Computed values

monoclinic WHfTi₂O₈ in P2, #3 by r²SCAN -> magnetization M 0.15 μB per atom
hexagonal NaBeAs (112̄0) surface in P6₃/mmc, #194, film thickness 5.7 Å by r²SCAN -> ⟨dNN⟩ 2.356 Å, distance between the top and bottom atomic planes of the slab 4.155 Å, closest atom–atom distance 2.048 Å
monoclinic Ti₄HfRuC₂N₄ in C2, #5 by GGA-PBE (remark: doubtful: it includes the strain energy of another functional's geometry) -> ΔE_mix vs. Imm2 Ti₂HfCN₂ and Imm2 Ti₂RuCN₂ 41.10 meV/atom
trigonal Cd₂Cl₃Br in P3m1, #156, selenium substituting for bromine, site fraction 1/4 by DFT-LDA (remark: doubtful: the moment doesn't fit the electron count, so bands are partly filled on this k-mesh) -> calculated largest gap near EF 1.902 eV, calculated highest occupied to lowest unoccupied eigenvalue gap 0.000 eV
trigonal Mg₂ZnO₃ (101̄0) surface in P3̄m1, #164, film thickness 5.1 Å by GGA-PBEsol -> ionization potential 5.86 eV
monoclinic Mg₂Cd₂HgSe₅ in C2, #5 by vdW-DF-cx -> CBM effective mass 0.11 m₀
rock salt germanium carbide (001) surface, film thickness 19.5 Å by WC -> DOS near EF (about ±0.2 eV) 0.389 states/eV per atom
GeAsSe, neutral selenium on the germanium site (site 1 of 2) in a sheet, 24-atom supercell by PBE+D3(BJ) (remark: doubtful) -> ionization potential 4.93 eV